According to r²SCAN-D4/SMD//B3LYP-D4, the aqueous reaction H4O6Si4 (SMILES O1[SiH]2O[SiH]3O[SiH]1O[SiH](O2)O3) + H3PO4 → H7O10PSi4 (SMILES O=P(O)(O)O[SiH]1O[SiH]2O[SiH](O)O[SiH](O2)O1) (undissociated molecules at 1 mol/L in pure water, no explicit solvent) (remark: checked against only a few measurements) has a Gibbs energy of reaction at 25 °C of -59.9 kJ/mol. At the ωB97M-V/C-PCM//B3LYP-D4 level, the reaction in water with H2O and Sn(OH)3(NHSn(OH)3) as reactants and Sn(OH)3(NH2) and Sn(OH)4 as products (1 M undissociated species in pure water, implicit solvent only) (remark: checked against only a few measurements) shows a Gibbs energy of reaction at 25 °C of -18.8 kJ/mol. At the r²SCAN-D4/SMD//B3LYP-D4 level, the formation of CH3COOH and GeHF2(OSiH3) from CH3C(O)OOH and GeHF2(SiH3) in aqueous solution (1 M undissociated species in pure water, implicit solvent only) (remark: checked against only a few measurements) shows a Gibbs energy of reaction at 25 °C of -428.3 kJ/mol. According to PBE0-D3(BJ)/SMD//B3LYP-D4, the formation of SiF3(GeH3) and H2 from HF and SiHF2(GeH3) in aqueous solution (1 M undissociated species in pure water, implicit solvent only) (remark: checked against only a few measurements; the continuum hydrates HF too weakly) has a Gibbs energy of reaction at 25 °C of -112.4 kJ/mol. According to ωB97M-V/C-PCM//B3LYP-D4, the formation of H2O and Si(OH)(SiH3)2(OSiH3) from H2O2 and SiH(SiH3)2(OSiH3) in aqueous solution (1 M undissociated species in pure water, implicit solvent only) (remark: checked against only a few measurements) has a Gibbs energy of reaction at 25 °C of -428.7 kJ/mol. At the ωB97M-V/C-PCM//B3LYP-D4 level, the aqueous reaction H8N4Si2 (SMILES N[Si]1(N)N[SiH2]N1) + H2O → Si(OH)(NH2)2(NHSiH2NH2) (1 M undissociated species in pure water, implicit solvent only) (remark: checked against only a few measurements) shows a Gibbs energy of reaction at 25 °C of -89.8 kJ/mol. According to DLPNO-CCSD(T)/CBS//B3LYP-D4 plus ωB97M-V/SMD solvation, the aqueous reaction H2O + Ge(OH)3(OGeF2(OH)) → GeF2(OH)2 + Ge(OH)4 (undissociated molecules at 1 mol/L in pure water, no explicit solvent) (remark: checked against only a few measurements) has a Gibbs energy of reaction at 25 °C of -6.0 kJ/mol. At the DLPNO-CCSD(T)/CBS//B3LYP-D4 plus ωB97M-V/SMD solvation level, the aqueous reaction H2O + Si(OH)3(OBF(OH)) → BF(OH)2 + Si(OH)4 (undissociated molecules at 1 mol/L in pure water, no explicit solvent) (remark: checked against only a few measurements) shows a Gibbs energy of reaction at 25 °C of -9.3 kJ/mol. At the PBE0-D3(BJ)/SMD//B3LYP-D4 level, the formation of CH3COOH and Ge(OH)2(SiH3)(OSiH3) from CH3C(O)OOH and Ge(OH)2(SiH3)2 in aqueous solution (1 M undissociated species in pure water, implicit solvent only) (remark: checked against only a few measurements) shows a Gibbs energy of reaction at 25 °C of -435.8 kJ/mol. At the ωB97M-V/SMD//B3LYP-D4 level, the aqueous reaction H3PO4 + Al(OH)2(OAlF2(H2O))(H2O) → P(O)(OH)2(OAlF2(H2O)) + Al(OH)3(H2O) (1 M undissociated species in pure water, implicit solvent only) (remark: checked against only a few measurements) shows a Gibbs energy of reaction at 25 °C of 3.6 kJ/mol and an electronic energy of reaction of 8.5 kJ/mol. At the ωB97M-V/SMD//B3LYP-D4 level, the formation of SiBr(OH)3 and SiH3Br from Br2 and Si(OH)3(SiH3) in aqueous solution (1 M undissociated species in pure water, implicit solvent only) (remark: checked against only a few measurements) shows a Gibbs energy of reaction at 25 °C of -302.1 kJ/mol and an electronic energy of reaction of -302.7 kJ/mol. According to LC-ωPBE-D3(BJ)/SMD//B3LYP-D4, the reaction in water with HF and Sn(OH)3(OIn(OH)2(H2O)) as reactants and In(OH)3(H2O) and SnF(OH)3 as products (1 M undissociated species in pure water, implicit solvent only) (remark: checked against only a few measurements; the continuum hydrates HF too weakly) has a Gibbs energy of reaction at 25 °C of -26.1 kJ/mol. According to DLPNO-CCSD(T)/CBS//B3LYP-D4 plus ωB97M-V/SMD solvation, the formation of ZrF4 and Zr(OH)4 from HF and Zr(OH)3(OZrF3) in aqueous solution (1 M undissociated species in pure water, implicit solvent only) (remark: checked against only a few measurements; the continuum hydrates HF too weakly) has a Gibbs energy of reaction at 25 °C of -24.2 kJ/mol. According to DLPNO-CCSD(T)/CBS//B3LYP-D4 plus ωB97M-V/SMD solvation, the aqueous reaction H2O2 + SiF(OH)3 → HF + Si(OH)3(OOH) (undissociated molecules at 1 mol/L in pure water, no explicit solvent) (remark: checked against only a few measurements; the continuum hydrates HF too weakly) has a Gibbs energy of reaction at 25 °C of 57.8 kJ/mol. At the LC-ωPBE-D3(BJ)/SMD//B3LYP-D4 level, the reaction in water with H2O and Hf(OH)3(OHfF(OH)2) as reactants and HfF(OH)3 and Hf(OH)4 as products (1 M undissociated species in pure water, implicit solvent only) (remark: checked against only a few measurements) shows a Gibbs energy of reaction at 25 °C of 3.1 kJ/mol. At the ωB97M-V/SMD//B3LYP-D4 level, the reaction in water with HF and Si(OH)3(OHf(OH)3) as reactants and Si(OH)4 and HfF(OH)3 as products (1 M undissociated species in pure water, implicit solvent only) (remark: checked against only a few measurements; the continuum hydrates HF too weakly) shows a Gibbs energy of reaction at 25 °C of -39.2 kJ/mol and an electronic energy of reaction of -32.7 kJ/mol.